Relaxed structures from a DFT study of ClF3 adsorbed on θ-TaN(0001), with a full layer of NH in the places of the next N

They can include metastable forms and reference structures, such as a clean host or a free molecule. Learned potentials proposed many of the starting structures, and made any amorphous part.

A slab (ClF3H12N48Ta48), relaxed in r2SCAN+rVV10 with the first 36 atoms held:
112
Lattice="10.1499 0 0 -5.0749 8.79 0 0 0 32" pbc="T T F"
Ta 0 0 5
Ta 5.075 0 5
Ta 2.537 1.465 5
Ta 7.612 1.465 5
Ta 0 2.93 5
Ta 5.075 2.93 5
Ta -2.537 4.395 5
Ta 2.537 4.395 5
Ta 0 5.86 5
Ta 5.075 5.86 5
Ta -2.537 7.325 5
Ta 2.537 7.325 5
N 3.383 0 6.44
N 8.458 0 6.44
N 0.846 1.465 6.44
N 5.921 1.465 6.44
N -1.692 2.93 6.44
N 3.383 2.93 6.44
N 0.846 4.395 6.44
N 5.921 4.395 6.44
N -1.692 5.86 6.44
N 3.383 5.86 6.44
N -4.229 7.325 6.44
N 0.846 7.325 6.44
Ta 0 0 7.88
Ta 5.075 0 7.88
Ta 2.537 1.465 7.88
Ta 7.612 1.465 7.88
Ta 0 2.93 7.88
Ta 5.075 2.93 7.88
Ta -2.537 4.395 7.88
Ta 2.537 4.395 7.88
Ta 0 5.86 7.88
Ta 5.075 5.86 7.88
Ta -2.537 7.325 7.88
Ta 2.537 7.325 7.88
N 3.384 0.001 9.311
N 8.459 0 9.315
N 0.844 1.465 9.315
N 5.922 1.465 9.314
N 3.383 2.93 9.314
N 8.458 2.928 9.313
N 0.846 4.393 9.313
N 5.919 4.394 9.313
N -1.693 5.858 9.311
N 3.382 5.859 9.314
N 0.848 7.325 9.313
N 5.918 7.324 9.313
Ta 0.002 0 10.774
Ta 2.536 1.464 10.766
Ta 7.612 1.463 10.773
Ta -0.001 2.928 10.773
Ta 5.073 2.927 10.772
Ta 2.537 4.394 10.772
Ta 7.611 4.394 10.766
Ta -0.002 5.861 10.764
Ta 5.074 5.861 10.772
Ta -2.539 7.325 10.761
Ta 2.539 7.325 10.772
Ta 0 8.789 10.765
N -1.691 8.786 12.127
N 0.849 1.464 12.177
N 5.917 1.459 12.178
N 3.381 2.926 12.176
N 8.456 2.928 12.177
N 0.841 4.4 12.176
N 5.916 4.394 12.177
N -1.694 5.864 12.157
N 3.382 5.858 12.179
N -4.223 7.326 12.174
N 0.842 7.326 12.166
N 3.389 8.789 12.181
Ta 7.619 1.459 13.647
Ta -0.008 2.938 13.648
Ta 5.072 2.922 13.64
Ta 2.528 4.394 13.647
Ta 7.603 4.38 13.631
Ta -0.017 5.873 13.618
Ta 5.064 5.86 13.646
Ta 2.551 7.328 13.645
Ta -5.058 8.786 13.648
Ta 2.54 1.453 13.664
Ta -2.516 7.359 13.661
Ta -0.009 8.777 13.67
N 3.392 0.019 14.777
N -1.705 5.817 14.803
N 0.878 7.295 14.843
N 0.824 1.482 14.868
N 5.938 1.483 14.865
N 8.453 2.932 14.866
N 3.389 2.957 14.859
N 0.839 4.407 14.864
N 5.917 4.394 14.865
N 3.377 5.853 14.869
N 5.908 7.303 14.856
N 3.393 8.787 14.872
H -1.681 5.925 15.833
H 0.874 1.487 15.882
H 5.864 1.459 15.878
H 3.409 2.887 15.873
H -1.713 2.971 15.878
H 5.941 4.425 15.879
H 0.811 4.535 15.872
H 3.373 5.857 15.882
H -4.074 7.246 15.871
H 0.799 7.18 15.869
H 3.391 8.762 15.886
H 3.715 0.627 16.45
F 3.955 1.237 17.136
F 0.404 6.505 17.452
F -3.3 6.953 17.543
Cl -1.46 6.759 17.617

A slab (ClF3H12N48Ta48), relaxed in r2SCAN+rVV10 with the first 36 atoms held:
112
Lattice="10.1499 0 0 -5.0749 8.79 0 0 0 32" pbc="T T F"
Ta 0 0 5
Ta 5.075 0 5
Ta 2.537 1.465 5
Ta 7.612 1.465 5
Ta 0 2.93 5
Ta 5.075 2.93 5
Ta -2.537 4.395 5
Ta 2.537 4.395 5
Ta 0 5.86 5
Ta 5.075 5.86 5
Ta -2.537 7.325 5
Ta 2.537 7.325 5
N 3.383 0 6.44
N 8.458 0 6.44
N 0.846 1.465 6.44
N 5.921 1.465 6.44
N -1.692 2.93 6.44
N 3.383 2.93 6.44
N 0.846 4.395 6.44
N 5.921 4.395 6.44
N -1.692 5.86 6.44
N 3.383 5.86 6.44
N -4.229 7.325 6.44
N 0.846 7.325 6.44
Ta 0 0 7.88
Ta 5.075 0 7.88
Ta 2.537 1.465 7.88
Ta 7.612 1.465 7.88
Ta 0 2.93 7.88
Ta 5.075 2.93 7.88
Ta -2.537 4.395 7.88
Ta 2.537 4.395 7.88
Ta 0 5.86 7.88
Ta 5.075 5.86 7.88
Ta -2.537 7.325 7.88
Ta 2.537 7.325 7.88
N 3.384 0.001 9.313
N 8.457 0.001 9.315
N 0.845 1.464 9.314
N 5.92 1.465 9.314
N -1.691 2.928 9.313
N 3.382 2.928 9.315
N 0.845 4.393 9.314
N 5.92 4.394 9.313
N -1.69 5.859 9.311
N 3.382 5.86 9.312
N -4.23 7.325 9.313
N 0.845 7.326 9.314
Ta 5.076 0.001 10.773
Ta 2.536 1.465 10.772
Ta 7.611 1.464 10.772
Ta 0 2.928 10.773
Ta 5.072 2.932 10.771
Ta -2.538 4.395 10.764
Ta 2.538 4.394 10.767
Ta 0.004 5.86 10.768
Ta 5.074 5.859 10.767
Ta -2.538 7.324 10.764
Ta 2.538 7.325 10.767
Ta 5.072 8.787 10.771
N 3.387 5.859 12.137
N 0.842 1.459 12.182
N 5.917 1.472 12.182
N -1.692 2.931 12.174
N 3.379 2.932 12.173
N 0.849 4.392 12.175
N 5.916 4.399 12.172
N -1.684 5.86 12.162
N 0.849 7.327 12.175
N 5.916 7.319 12.171
N -1.692 8.786 12.174
N 3.379 8.787 12.173
Ta 2.532 1.445 13.646
Ta 7.605 1.479 13.647
Ta 5.052 2.943 13.641
Ta -2.527 4.402 13.62
Ta 0.026 5.857 13.635
Ta -2.529 7.317 13.619
Ta 5.059 8.777 13.637
Ta 5.069 0.013 13.654
Ta -0.008 2.914 13.653
Ta 2.548 4.403 13.665
Ta 5.043 5.86 13.683
Ta 2.549 7.316 13.663
N 5.96 4.364 14.836
N -1.671 5.86 14.82
N 3.363 5.857 14.787
N -4.194 7.351 14.837
N 8.45 0.03 14.861
N 0.846 1.45 14.873
N 5.922 1.48 14.874
N 3.371 2.897 14.864
N 8.449 2.939 14.862
N 0.817 4.382 14.864
N 0.816 7.337 14.863
N -1.701 8.78 14.862
H -1.776 5.864 15.84
H 8.443 0.02 15.876
H 0.853 1.416 15.887
H 5.929 1.521 15.888
H 3.357 2.907 15.878
H 8.346 3.053 15.87
H 6.111 4.32 15.851
H 0.838 4.438 15.879
H 0.839 7.281 15.878
H -4.053 7.397 15.852
H -1.81 8.672 15.87
H 2.704 5.85 16.315
F 2.176 5.846 17.117
F 7.095 4.012 17.417
F -3.069 7.751 17.434
Cl -3.065 5.884 17.553

A slab (ClF3H12N48Ta48), relaxed in r2SCAN+rVV10 with the first 36 atoms held:
112
Lattice="10.1499 0 0 -5.0749 8.79 0 0 0 32" pbc="T T F"
Ta 0 0 5
Ta 5.075 0 5
Ta 2.537 1.465 5
Ta 7.612 1.465 5
Ta 0 2.93 5
Ta 5.075 2.93 5
Ta -2.537 4.395 5
Ta 2.537 4.395 5
Ta 0 5.86 5
Ta 5.075 5.86 5
Ta -2.537 7.325 5
Ta 2.537 7.325 5
N 3.383 0 6.44
N 8.458 0 6.44
N 0.846 1.465 6.44
N 5.921 1.465 6.44
N -1.692 2.93 6.44
N 3.383 2.93 6.44
N 0.846 4.395 6.44
N 5.921 4.395 6.44
N -1.692 5.86 6.44
N 3.383 5.86 6.44
N -4.229 7.325 6.44
N 0.846 7.325 6.44
Ta 0 0 7.88
Ta 5.075 0 7.88
Ta 2.537 1.465 7.88
Ta 7.612 1.465 7.88
Ta 0 2.93 7.88
Ta 5.075 2.93 7.88
Ta -2.537 4.395 7.88
Ta 2.537 4.395 7.88
Ta 0 5.86 7.88
Ta 5.075 5.86 7.88
Ta -2.537 7.325 7.88
Ta 2.537 7.325 7.88
N 8.456 -0.001 9.313
N 0.845 1.465 9.31
N 5.921 1.464 9.314
N 3.384 2.931 9.313
N 8.456 2.93 9.314
N 0.846 4.396 9.314
N 5.921 4.394 9.313
N -1.692 5.859 9.314
N 3.382 5.859 9.314
N 0.846 7.324 9.313
N 5.92 7.323 9.313
N -1.69 8.788 9.312
Ta 2.538 1.463 10.76
Ta 7.613 1.465 10.773
Ta -0.001 2.93 10.762
Ta 5.075 2.929 10.772
Ta -2.538 4.394 10.773
Ta 2.537 4.394 10.773
Ta -0.001 5.859 10.772
Ta 5.076 5.859 10.77
Ta -2.538 7.324 10.771
Ta 2.538 7.325 10.772
Ta 0.001 8.788 10.77
Ta 5.075 8.788 10.76
N 0.849 1.46 12.105
N 3.378 0.001 12.17
N 8.463 0.002 12.177
N 5.923 1.464 12.181
N 3.377 2.925 12.176
N 8.459 2.927 12.176
N 0.847 4.392 12.175
N 5.919 4.391 12.177
N -1.695 5.865 12.183
N 3.382 5.857 12.182
N -4.229 7.329 12.169
N 0.848 7.323 12.177
Ta 7.616 1.461 13.648
Ta 5.072 2.928 13.645
Ta 2.537 4.393 13.647
Ta 7.603 4.399 13.644
Ta 5.079 5.844 13.637
Ta -0.003 5.869 13.644
Ta -2.546 7.334 13.643
Ta 2.536 7.325 13.644
Ta 0.009 8.779 13.637
Ta 0.023 0.021 13.659
Ta 2.506 1.457 13.654
Ta 0.006 2.925 13.665
N 0.821 1.491 14.739
N 3.416 0.007 14.843
N 5.895 7.299 14.846
N 5.915 1.464 14.87
N 3.396 2.932 14.86
N 8.433 2.947 14.861
N 0.84 4.422 14.861
N 5.917 4.39 14.863
N -1.693 5.861 14.871
N 3.386 5.864 14.871
N 0.85 7.324 14.864
N 3.372 8.777 14.863
H 3.387 0.182 15.849
H 5.897 1.464 15.884
H 3.34 2.772 15.867
H -1.585 2.951 15.869
H 0.772 4.31 15.87
H 5.9 4.396 15.876
H -1.701 5.883 15.884
H 3.402 5.879 15.884
H 0.857 7.338 15.876
H 5.754 7.416 15.852
H 3.535 8.747 15.87
F 3.055 1.406 17.42
H 0.417 2.196 17.4
F -0.066 3.016 17.371
F 4.917 8.315 17.412
Cl 1.451 0.463 17.499

A slab (ClF3H12N48Ta48), relaxed in r2SCAN+rVV10 with the first 36 atoms held:
112
Lattice="10.1499 0 0 -5.0749 8.79 0 0 0 32" pbc="T T F"
Ta 0 0 5
Ta 5.075 0 5
Ta 2.537 1.465 5
Ta 7.612 1.465 5
Ta 0 2.93 5
Ta 5.075 2.93 5
Ta -2.537 4.395 5
Ta 2.537 4.395 5
Ta 0 5.86 5
Ta 5.075 5.86 5
Ta -2.537 7.325 5
Ta 2.537 7.325 5
N 3.383 0 6.44
N 8.458 0 6.44
N 0.846 1.465 6.44
N 5.921 1.465 6.44
N -1.692 2.93 6.44
N 3.383 2.93 6.44
N 0.846 4.395 6.44
N 5.921 4.395 6.44
N -1.692 5.86 6.44
N 3.383 5.86 6.44
N -4.229 7.325 6.44
N 0.846 7.325 6.44
Ta 0 0 7.88
Ta 5.075 0 7.88
Ta 2.537 1.465 7.88
Ta 7.612 1.465 7.88
Ta 0 2.93 7.88
Ta 5.075 2.93 7.88
Ta -2.537 4.395 7.88
Ta 2.537 4.395 7.88
Ta 0 5.86 7.88
Ta 5.075 5.86 7.88
Ta -2.537 7.325 7.88
Ta 2.537 7.325 7.88
N 3.382 0 9.314
N 0.845 1.464 9.312
N 5.919 1.464 9.312
N 3.382 2.929 9.313
N 8.457 2.93 9.313
N 0.847 4.395 9.314
N 5.92 4.394 9.314
N -1.692 5.86 9.313
N 3.384 5.859 9.314
N 0.846 7.324 9.314
N 5.92 7.324 9.314
N 3.383 8.789 9.311
Ta 2.537 1.464 10.77
Ta 7.612 1.465 10.765
Ta -0.001 2.932 10.768
Ta 5.074 2.93 10.771
Ta -2.538 4.395 10.766
Ta 2.537 4.395 10.772
Ta 0 5.859 10.768
Ta 5.077 5.858 10.773
Ta -2.538 7.324 10.767
Ta 2.537 7.322 10.769
Ta -5.074 8.788 10.769
Ta -0.002 8.787 10.77
N -1.689 5.859 12.127
N 0.841 1.47 12.174
N 5.917 1.461 12.175
N -1.694 2.933 12.166
N 3.381 2.928 12.178
N 0.841 4.397 12.176
N 5.925 4.393 12.179
N 3.389 5.859 12.178
N -4.226 7.323 12.178
N 0.843 7.321 12.176
N -1.694 8.785 12.175
N 3.383 8.788 12.169
Ta -0.003 0.005 13.638
Ta 2.525 1.469 13.639
Ta 7.607 1.452 13.625
Ta -0.017 2.943 13.629
Ta 5.062 2.922 13.644
Ta 2.548 4.395 13.643
Ta 5.089 5.852 13.645
Ta 2.549 7.32 13.632
Ta -0.008 8.78 13.637
Ta -2.52 4.418 13.679
Ta -0.019 5.863 13.684
Ta -2.524 7.309 13.673
N 8.447 2.89 14.841
N -1.701 5.859 14.774
N 3.381 8.789 14.838
N 3.384 0.031 14.862
N 0.839 1.471 14.852
N 5.92 1.459 14.855
N 3.375 2.926 14.867
N 0.875 4.369 14.857
N 5.899 4.372 14.87
N 3.391 5.861 14.868
N 0.878 7.349 14.858
N 5.894 7.337 14.864
H 3.386 0.029 15.876
H 8.405 0.067 15.852
H 6.009 1.437 15.868
H 0.809 1.608 15.862
H 3.353 2.916 15.88
H 8.403 2.881 15.868
H 0.845 4.28 15.871
H 5.959 4.339 15.882
H 3.361 5.894 15.88
H -4.242 7.374 15.877
H 0.941 7.398 15.875
F 0.604 2.752 17.42
H -0.365 2.733 17.613
F 8.386 2.746 17.686
F 1.633 8.159 17.672
Cl 7.5 0.951 17.756

A slab (ClF3H12N48Ta48), relaxed in r2SCAN+rVV10 with the first 36 atoms held:
112
Lattice="10.1499 0 0 -5.0749 8.79 0 0 0 32" pbc="T T F"
Ta 0 0 5
Ta 5.075 0 5
Ta 2.537 1.465 5
Ta 7.612 1.465 5
Ta 0 2.93 5
Ta 5.075 2.93 5
Ta -2.537 4.395 5
Ta 2.537 4.395 5
Ta 0 5.86 5
Ta 5.075 5.86 5
Ta -2.537 7.325 5
Ta 2.537 7.325 5
N 3.383 0 6.44
N 8.458 0 6.44
N 0.846 1.465 6.44
N 5.921 1.465 6.44
N -1.692 2.93 6.44
N 3.383 2.93 6.44
N 0.846 4.395 6.44
N 5.921 4.395 6.44
N -1.692 5.86 6.44
N 3.383 5.86 6.44
N -4.229 7.325 6.44
N 0.846 7.325 6.44
Ta 0 0 7.88
Ta 5.075 0 7.88
Ta 2.537 1.465 7.88
Ta 7.612 1.465 7.88
Ta 0 2.93 7.88
Ta 5.075 2.93 7.88
Ta -2.537 4.395 7.88
Ta 2.537 4.395 7.88
Ta 0 5.86 7.88
Ta 5.075 5.86 7.88
Ta -2.537 7.325 7.88
Ta 2.537 7.325 7.88
N 3.383 0 9.313
N 8.457 0.001 9.313
N 0.845 1.465 9.313
N 5.921 1.464 9.315
N -1.69 2.929 9.314
N 3.383 2.929 9.315
N 0.846 4.394 9.314
N 5.921 4.393 9.312
N -1.69 5.859 9.313
N 3.382 5.859 9.313
N -4.23 7.325 9.312
N 0.845 7.325 9.312
Ta 5.074 0.001 10.772
Ta 10.149 -0.001 10.769
Ta 2.537 1.466 10.772
Ta 7.611 1.467 10.773
Ta 0 2.93 10.773
Ta 5.074 2.929 10.766
Ta -2.538 4.394 10.764
Ta 2.539 4.394 10.773
Ta 0 5.858 10.77
Ta 5.074 5.859 10.763
Ta -2.538 7.323 10.768
Ta 2.537 7.324 10.767
N 5.918 4.398 12.117
N 8.456 0.003 12.175
N 0.844 1.463 12.177
N 5.921 1.467 12.18
N 3.386 2.93 12.177
N 8.456 2.931 12.178
N 0.851 4.395 12.182
N -1.695 5.857 12.168
N 3.389 5.857 12.173
N 0.844 7.325 12.174
N 5.919 7.317 12.17
N -1.695 8.785 12.179
Ta 10.145 0.003 13.635
Ta 2.528 1.456 13.642
Ta 7.61 1.471 13.648
Ta 0.008 2.927 13.647
Ta 2.551 4.392 13.645
Ta 0.012 5.862 13.64
Ta -2.543 7.315 13.627
Ta 2.529 7.328 13.625
Ta -0.006 8.784 13.645
Ta 5.076 2.941 13.674
Ta 7.592 4.401 13.667
Ta 5.091 5.83 13.675
N 5.935 4.368 14.757
N -1.657 5.868 14.841
N 3.361 5.882 14.847
N -4.232 7.354 14.838
N 5.926 1.435 14.872
N 0.846 1.459 14.864
N -1.668 2.916 14.863
N 3.36 2.909 14.868
N 0.848 4.399 14.873
N 0.851 7.327 14.86
N -1.7 8.78 14.867
N 3.381 8.786 14.856
H 0.822 1.413 15.876
H 5.933 1.462 15.885
H 3.398 2.907 15.881
H -1.732 3.027 15.873
H 0.837 4.416 15.886
H -1.748 5.828 15.855
H 3.405 6.037 15.857
H 0.903 7.319 15.872
H -4.231 7.354 15.868
H -1.736 8.735 15.879
H 3.395 8.674 15.868
F 3.553 7.216 17.38
F -2.28 4.133 17.588
H 4.533 7.257 17.569
F -4.258 7.381 17.635
Cl -3.217 5.617 17.673

A slab (ClF3H12N48Ta48), relaxed in rev-vdW-DF2 with the first 36 atoms held:
112
Lattice="10.1844 0 0 -5.0922 8.8199 0 0 0 32.1088" pbc="T T F"
Ta 0 0 5.017
Ta 5.092 0 5.017
Ta 2.546 1.47 5.017
Ta 7.638 1.47 5.017
Ta 0 2.94 5.017
Ta 5.092 2.94 5.017
Ta -2.546 4.41 5.017
Ta 2.546 4.41 5.017
Ta 0 5.88 5.017
Ta 5.092 5.88 5.017
Ta -2.546 7.35 5.017
Ta 2.546 7.35 5.017
N 3.394 0 6.462
N 8.487 0 6.462
N 0.849 1.47 6.462
N 5.941 1.47 6.462
N -1.698 2.94 6.462
N 3.395 2.94 6.462
N 0.849 4.41 6.462
N 5.941 4.41 6.462
N -1.698 5.88 6.462
N 3.394 5.88 6.462
N -4.243 7.35 6.462
N 0.849 7.35 6.462
Ta 0 0 7.907
Ta 5.092 0 7.907
Ta 2.546 1.47 7.907
Ta 7.638 1.47 7.907
Ta 0 2.94 7.907
Ta 5.092 2.94 7.907
Ta -2.546 4.41 7.907
Ta 2.546 4.41 7.907
Ta 0 5.88 7.907
Ta 5.092 5.88 7.907
Ta -2.546 7.35 7.907
Ta 2.546 7.35 7.907
N 3.394 0 9.346
N 0.849 1.47 9.344
N 5.939 1.47 9.344
N -1.698 2.94 9.344
N 3.394 2.94 9.344
N 0.85 4.41 9.346
N 5.94 4.409 9.346
N -1.697 5.88 9.344
N 3.396 5.878 9.345
N 0.849 7.35 9.346
N 5.94 7.349 9.345
N 3.395 8.819 9.343
Ta 2.546 1.469 10.807
Ta 7.638 1.47 10.801
Ta -0.001 2.942 10.804
Ta 5.091 2.941 10.808
Ta -2.546 4.41 10.802
Ta 2.546 4.41 10.809
Ta 0 5.879 10.805
Ta 5.094 5.879 10.81
Ta -2.547 7.349 10.804
Ta 2.546 7.348 10.805
Ta -5.091 8.818 10.805
Ta -0.002 8.818 10.806
N 8.488 -0.001 12.209
N 0.845 1.475 12.214
N 5.938 1.467 12.214
N -1.699 2.944 12.206
N 3.394 2.939 12.219
N 0.845 4.413 12.216
N 5.945 4.41 12.218
N -1.695 5.88 12.171
N 3.4 5.879 12.219
N -4.24 7.349 12.217
N 0.846 7.348 12.215
N -1.698 8.815 12.214
Ta -0.001 0.007 13.682
Ta 2.536 1.473 13.684
Ta 7.634 1.463 13.667
Ta 5.084 2.933 13.688
Ta -0.012 2.951 13.674
Ta -2.533 4.429 13.719
Ta 2.554 4.41 13.688
Ta -0.016 5.883 13.726
Ta 5.104 5.874 13.69
Ta -2.535 7.335 13.715
Ta 2.555 7.345 13.677
Ta -0.005 8.811 13.681
N -1.701 5.88 14.825
N 3.399 0.029 14.914
N 8.487 0 14.888
N 0.844 1.476 14.902
N 5.941 1.464 14.905
N 3.389 2.937 14.918
N 8.483 2.905 14.894
N 0.874 4.383 14.914
N 5.918 4.393 14.921
N 3.402 5.882 14.92
N 0.879 7.375 14.91
N 5.914 7.36 14.916
H 3.406 0.02 15.937
H 8.429 0.06 15.913
H 6.025 1.432 15.928
H 0.814 1.596 15.926
H 3.37 2.925 15.94
H 8.435 2.869 15.928
H 0.844 4.325 15.938
H 5.972 4.368 15.943
H 3.374 5.915 15.942
H -4.255 7.395 15.939
H 0.929 7.415 15.938
F 0.59 2.502 17.574
H -0.396 2.492 17.734
F 8.367 2.53 17.743
Cl 7.417 0.754 17.839
F 1.469 7.993 17.784

A slab (ClF3H12N48Ta48), relaxed in vdW-DF2 with the first 36 atoms held:
112
Lattice="10.427 0 0 -5.2135 9.03 0 0 0 32.8736" pbc="T T F"
Ta 0 0 5.137
Ta 5.214 0 5.137
Ta 2.606 1.505 5.137
Ta 7.82 1.505 5.137
Ta 0 3.01 5.137
Ta 5.214 3.01 5.137
Ta -2.606 4.515 5.137
Ta 2.606 4.515 5.137
Ta 0 6.02 5.137
Ta 5.213 6.02 5.137
Ta -2.606 7.525 5.137
Ta 2.606 7.525 5.137
N 3.475 0 6.616
N 8.689 0 6.616
N 0.869 1.505 6.616
N 6.083 1.505 6.616
N -1.738 3.01 6.616
N 3.475 3.01 6.616
N 0.869 4.515 6.616
N 6.083 4.515 6.616
N -1.738 6.02 6.616
N 3.475 6.02 6.616
N -4.345 7.525 6.616
N 0.869 7.525 6.616
Ta 0 0 8.095
Ta 5.214 0 8.095
Ta 2.606 1.505 8.095
Ta 7.82 1.505 8.095
Ta 0 3.01 8.095
Ta 5.214 3.01 8.095
Ta -2.606 4.515 8.095
Ta 2.606 4.515 8.095
Ta 0 6.02 8.095
Ta 5.213 6.02 8.095
Ta -2.606 7.525 8.095
Ta 2.606 7.525 8.095
N 3.475 0 9.567
N 0.869 1.504 9.565
N 6.081 1.505 9.565
N -1.739 3.01 9.566
N 3.475 3.01 9.566
N 0.87 4.515 9.567
N 6.081 4.514 9.568
N -1.738 6.02 9.565
N 3.476 6.018 9.567
N 0.869 7.524 9.567
N 6.082 7.524 9.567
N 3.476 9.029 9.564
Ta 2.606 1.504 11.065
Ta 7.82 1.505 11.059
Ta -0.001 3.012 11.063
Ta 5.213 3.011 11.066
Ta -2.607 4.515 11.06
Ta 2.607 4.515 11.067
Ta 0 6.019 11.062
Ta 5.215 6.019 11.069
Ta -2.607 7.524 11.061
Ta 2.607 7.523 11.063
Ta -5.213 9.028 11.063
Ta -0.002 9.028 11.065
N -1.736 6.019 12.447
N 0.866 1.509 12.506
N 6.079 1.502 12.507
N -1.739 3.013 12.497
N 3.474 3.009 12.51
N 0.865 4.518 12.508
N 6.087 4.514 12.51
N 3.48 6.019 12.511
N -4.341 7.523 12.509
N 0.866 7.522 12.507
N -1.739 9.025 12.507
N 3.476 9.028 12.499
Ta -0.003 0.007 14.009
Ta 2.596 1.511 14.012
Ta 7.816 1.493 13.995
Ta -0.015 3.024 14.003
Ta 5.201 3.002 14.016
Ta 2.618 4.514 14.017
Ta 5.228 6.013 14.019
Ta -2.593 7.506 14.048
Ta 2.617 7.521 14.004
Ta -0.007 9.018 14.009
Ta -2.589 4.541 14.053
Ta -0.023 6.022 14.061
N 0.864 1.509 15.238
N 6.083 1.501 15.24
N 8.678 2.972 15.227
N 0.897 4.49 15.249
N -1.744 6.02 15.155
N 0.903 7.546 15.245
N 3.477 9.028 15.222
N 3.476 0.031 15.251
N 3.469 3.005 15.256
N 6.062 4.493 15.258
N 3.48 6.022 15.257
N 6.056 7.54 15.254
H 8.646 0.041 16.241
H 3.481 0.026 16.27
H 6.151 1.478 16.258
H 0.842 1.609 16.255
H 8.634 2.946 16.255
H 3.452 2.997 16.274
H 0.873 4.432 16.268
H 6.108 4.464 16.275
H 3.451 6.053 16.274
H -4.359 7.57 16.271
H 0.957 7.585 16.268
F 0.604 2.709 17.938
F 8.569 2.648 18.136
H -0.366 2.667 18.121
F 1.55 8.194 18.138
Cl 7.622 0.811 18.232
